First-principles data

crystal & space group & system & theory & remark & result \\
\hline
MgWRh6 & P4/mmm, no. 123 & neutral Rh vacancy defect (site 1 of 2), 32-atom cell & r2SCAN+SOC & - & density of states within about 0.4 eV of the Fermi energy 0.837 states/eV per atom \\
ScNi8Au3 & R3m & - & r2SCAN+rVV10 & - & density of states within about 0.4 eV of the Fermi energy 1.052 states/eV per atom \\
PtNi3Si2 & P4mm & neutral Si vacancy (next to 8 Ni and 1 Pt), 24-atom cell & v2-sregTM & - & density of states within about 0.4 eV of the Fermi energy 0.485 states/eV per atom \\
Y2Ru4BCP2 & C2/m, no. 12 & - & r2SCAN & - & density of states within about 0.4 eV of the Fermi energy 0.420 states/eV per atom; ΔE_mix vs. Cmcm YRu2CP and Cmcm YRu2BP -1.463 meV atom⁻¹ \\
LaRh2CoB & P2/m & Fe substituting for Co, 1 in 6 & r2SCAN & - & density of states within about 0.4 eV of the Fermi energy 0.404 states/eV per atom; spin polarisation of the electronic states near the Fermi level -66.23 %; total spin magnetic moment of the cell 6.26 μB; largest local spin magnetic moment μ_spin 2.412 μB \\
BaAuIn2Si & Fmm2, no. 42 & - & r2SCAN & - & density of states within about 0.4 eV of the Fermi energy 0.334 states/eV per atom \\
ordered In0.75Ga0.25Bi & P-43m, no. 215 & Zn dopant on a Ga site, 1 in 4 & r2SCAN & - & density of states within about 0.4 eV of the Fermi energy 0.410 states/eV per atom \\
anti-ThCr2Si2-type La2BiO2 & - & neutral O vacancy defect, 25-atom cell & WC & - & density of states within about 0.4 eV of the Fermi energy 0.298 states/eV per atom \\
Ca2Rh3As & R-3m & neutral As vacancy, 24-atom cell & HISS+SOC & - & density of states within about 0.4 eV of the Fermi energy 0.356 states/eV per atom \\
Zr3SnN & Cmcm, no. 63 & O dopant on a N site, 1 in 6 & N12 & - & density of states within about 0.4 eV of the Fermi energy 0.519 states/eV per atom \\
Ti15PtC10 & R3m, no. 160 & - & HSE06 & - & density of states within about 0.4 eV of the Fermi energy 0.384 states/eV per atom \\
Ru2IrCuAl4 & P4/mmm, no. 123 & - & LDA & - & density of states within about 0.4 eV of the Fermi energy 0.326 states/eV per atom \\
beta′-Mg9Si5 & - & Cd dopant on a Mg site (4-fold site), 1 in 18 & r2SCAN & - & density of states within about 0.4 eV of the Fermi energy 0.068 states/eV per atom \\
TaMoS2Se2 & P3m1, no. 156 & Sb dopant on a Se site (site 1 of 4), 1 in 12 & HISS & - & density of states within about 0.4 eV of the Fermi energy 0.409 states/eV per atom \\
WReSSe3 & Pmn2_1, no. 31 & - & HSE06+D3(BJ) & - & density of states within about 0.4 eV of the Fermi energy 0.371 states/eV per atom \\
Sn2Si5 & P1, no. 1 & Al dopant on a Si site (site 10 of 10), 1 in 20 & r2SCAN & - & density of states within about 0.4 eV of the Fermi energy 0.117 states/eV per atom \\
Rh7Sn & Fm-3m, no. 225 & - & HSE12s & - & density of states within about 0.4 eV of the Fermi energy 0.723 states/eV per atom \\
Cu2FeGeSe4 & Fmm2, no. 42 & Ni dopant on a Cu site, 1 in 8 & PBEsol & - & density of states within about 0.4 eV of the Fermi energy 0.471 states/eV per atom; total spin magnetic moment of the cell 0.000 μB; largest local spin magnetic moment μ_spin 2.908 μB \\
Ir3InAl2 & P4/mmm, no. 123 & neutral Ir vacancy defect (8-fold site), 24-atom cell & r2SCAN+SOC & - & density of states within about 0.4 eV of the Fermi energy 0.270 states/eV per atom \\
La2Rh3Au & R-3m, no. 166 & Ag dopant on a Rh site, 1 in 12 & HSE12s & - & density of states within about 0.4 eV of the Fermi energy 0.539 states/eV per atom \\
Sr2CeIrO6 & P21/c & neutral Sr-on-Ir antisite, 40-atom cell & PBEsol & - & density of states within about 0.4 eV of the Fermi energy 0.322 states/eV per atom; spin polarisation of the electronic states near the Fermi level -53.88 %; total spin magnetic moment of the cell 4.995 μB \\
Sr4MoVO8 & Cmmm & neutral O vacancy (next to 1 V), 28-atom cell & r2SCAN+D3(BJ)-ATM & - & density of states within about 0.4 eV of the Fermi energy 0.235 states/eV per atom; spin polarisation of the electronic states near the Fermi level 76.01 %; total spin magnetic moment of the cell 5.677 μB; largest local spin magnetic moment μ_spin 1.323 μB \\
Ni3Ti-type TiPd3 & - & Mo dopant on a Ti site (site 2 of 2), 1 in 12 & HSE06 & doubtful: a missing or small moment may come from starting with too little spin, or none & density of states within about 0.4 eV of the Fermi energy 0.405 states/eV per atom \\
L12 TaCo3 & Pm-3m, no. 221 & Be dopant on a Co site, 4.17% Be & r2SCAN & - & density of states within about 0.4 eV of the Fermi energy 0.778 states/eV per atom \\